Computed values

formula & space group & system & theory & calculated minimum direct band gap [eV] \\
\hline
NaCaLaBr$_6$ & P3 & cell parameters taken from NaSrLaBr$_6$ & HSE03 & 4.912 \\